Computed values

zircon-type hafnium silicate, B_{Si}-N_{O}, charge -1, spin 1/2, about Cs symmetry, nucleus: Hf with 7 O at 2.12 to 2.30 Å and 1 N at 2.18 Å, 2.18 Å from the atom with the most spin by HSE06 (remark: the isotropic part lacks core polarization) → principal ¹⁷⁷Hf hyperfine value (smallest in size) -23.1 MHz, principal ¹⁷⁷Hf hyperfine value (middle in size) -26.0 MHz, principal ¹⁷⁷Hf hyperfine value (largest in size) -28.1 MHz
monoclinic hafnium oxide, Si_{Hf}-W_{Hf}, charge +1, spin 1/2, about C1 symmetry, nucleus: Hf with 7 O at 2.06 to 2.28 Å, 3.43 Å from the atom with the most spin by HSE06 (remark: hardly checked against measurements for such a metal; the isotropic part lacks core polarization) → principal ¹⁷⁷Hf hyperfine value (smallest in size) 23.8 MHz, principal ¹⁷⁷Hf hyperfine value (middle in size) 24.9 MHz, principal ¹⁷⁷Hf hyperfine value (largest in size) 26.4 MHz
HfZrO4 (space group Pc), Al on Zr's site next to La on Zr's site, polar orthorhombic phase, Hf and Zr in alternate (001) planes, charge -1, spin 1/2, about C1 symmetry, nucleus: Hf with 7 O at 2.05 to 2.21 Å, 2.21 Å from the atom with the most spin by HSE06 (remark: this charge is never the stable one; the isotropic part lacks core polarization) → principal ¹⁷⁷Hf hyperfine value (smallest in size) -22.3 MHz, principal ¹⁷⁷Hf hyperfine value (middle in size) -23.0 MHz, principal ¹⁷⁷Hf hyperfine value (largest in size) -24.7 MHz
θ-alumina, Hf_{Al} defect, charge 0, spin 1/2, on the Al site with 6 O at a mean 1.93 Å, about Cs symmetry, nucleus: Hf with 6 O at 2.04 to 2.25 Å, part of the defect and with the most spin by HSE06 (remark: hardly checked against measurements for such a metal; the orbital term is left out, and may be large; the isotropic part lacks core polarization) → principal ¹⁷⁷Hf hyperfine value (smallest in size) 205 MHz, principal ¹⁷⁷Hf hyperfine value (middle in size) 231 MHz, principal ¹⁷⁷Hf hyperfine value (largest in size) 246 MHz